First-principles data

Calculations on a Zr dopant on a Ba site (Zr_Ba) in rhombohedral BaBiO3 (substituted fraction x = 1/8) with PBEsol yield a substitutional energy of -1.71 eV.
With GAM, we obtain for the Ti3AgTe6 (11-20) surface (R-3) (film thickness 9.8 Å) a work function of 4.82 eV.
Calculations on a Sb dopant on a Si site (Sb_Si) (site 4 of 5) in MoSi5C6 (P3m1) (substituted fraction x = 1/20) with HSE06 yield a substitutional energy of 3.93 eV.
Calculations on a P dopant on an As site (P_As) (next to 6 Hf) in Hf3ZrBi2As2 (P3m1) (substituted fraction x = 1/8) with r²SCAN yield a substitutional energy of -0.80 eV.
Calculations on a neutral In monovacancy (V_In) in Pt5InGe (P4/mmm) (28-atom cell, μi = μi(pure element)) with r²SCAN yield an energy of formation of 3.46 eV.
With HSE06, we obtain for neutral Ar at an interstitial site (Ar_i) in Au7Ag2 (P-31m) (periodic cell with 27 atoms) (remark: doubtful) a N(E) within ~0.4 eV of EF of 0.239 states/eV per atom.
Calculations on a neutral O monovacancy (V_O) (site 2 of 10) in triclinic hilgardite (Ca2H2B5O10Cl) (P1) (40-atom cell, μi = μi(pure element)) with HSE06 (remark: doubtful: it includes the strain energy of another functional's geometry) yield an energy of formation of 6.27 eV.
Calculations on SnGe4Si (Cm) with HSE06 yield a closest contact distance among atoms other than hydrogen of 2.408 Å.
With HSE06, we obtain for a Ga dopant on a Zn site (Ga_Zn) (site 1 of 5) in ζ-FeZn13 (3.85% Ga-doped) a N(E) within ~0.4 eV of EF of 0.216 states/eV per atom.
With MACE-MPA-0 (machine-learned potential), we obtain for AuCu2Zn (Pmm2) a cell volume per atom of 14.1 Å^3/atom.
With PET-MAD-S 1.6 (machine-learned potential), we obtain for an In dopant on an Au site (In_Au) in Ba2AuAg3Sn4 (P-4m2) (substituted fraction x = 1/4) a substitutional energy of 0.01 eV.
With r2SCAN+D3(BJ), we obtain for a sheet of SnTeS4 (Pmn21) (layer number N = 1) an ionization potential of 6.11 eV.